{"compound": "(100)-oriented orthorhombic Sc3SeS2 surface", "space_group": "Immm", "system": "7.4 Å thick", "method": "r2SCAN+SOC", "density of states within about 0.2 eV of the Fermi level [states/eV per atom]": 0.597}
{"compound": "(110)-oriented tetragonal In2GeSTe2 surface", "space_group": "I4mm", "system": "11.8 Å thick", "method": "rev-vdW-DF2", "remark": "doubtful", "density of states within about 0.2 eV of the Fermi level [states/eV per atom]": 0.313}
{"compound": "(100)-oriented tetragonal Rh2CsAs2 surface", "space_group": "I4/mmm", "system": "8.0 Å thick", "method": "vdW-DF", "density of states within about 0.2 eV of the Fermi level [states/eV per atom]": 0.749}
{"compound": "ScNb2B4", "space_group": "Immm", "system": "(010) surface, 6.7 Å film", "method": "r2SCAN+rVV10", "density of states within about 0.2 eV of the Fermi level [states/eV per atom]": 0.628}